PET-OMat-S+D3(BJ) (machine-learned potential) run on RbMg4P2As (space group P4/mmm), uniaxial strain ε = +1.2% along [100] finished: E_strained − E_unstrained = 0.905 meV atom⁻¹, applied uniaxial stress (σ > 0 for tension) = 1.030 GPa
WC run on NbAg4 (space group I4/m) finished: calculated electronic band gap = 0.00 eV
EV93 run on AlGaP2O8 (space group Cm) finished: mean electronic dielectric constant ε∞ = 2.909, zero-frequency electronic refractive index (directional average) = 1.706
HSE06 run on scandium silver selenide (ScAgSe2) (space group C2/m) finished: density ρ = 5.407 g/cm³, average nearest-neighbor distance ⟨dNN⟩ = 2.644 Å, length of lattice vector a = 15.52 Å, unit-cell parameter b = 3.971 Å, c = 6.817 Å, lattice angle β of the conventional cell = 114.6 degrees; vs experimental value: ScAgSe2 (orthorhombic, AgErSe2 type, P212121): density = 5.33 g/cm³ (X-ray density)
r²SCAN+D3(BJ)+SOC run on Al3SbTe2 (space group Immm) finished: calculated electronic band gap = 0.00 eV
DD-RSH-CAM run on wurtzite magnesium telluride finished: calculated electronic band gap = 3.65 eV; vs experimental value: band gap = 3.49 eV (β, wurtzite, direct)
r²SCAN run on Ba3Pd3Zn3GaSi2 (space group Cm) finished: mean nearest-neighbour (NN) distance of gallium for a coordination number of 6 = 2.588 Å, mean nearest-neighbour (NN) distance of silicon for a coordination number of 6 = 2.559 Å
N12 run on CoZn5 (space group R32) finished: mean atomic volume = 13.0 A^3/atom